Calculated properties

r2SCAN gives the (0001) surface of Ra2SiO4 (P-3m1) (remark: may be polar) a surface energy of 1.21 J/m².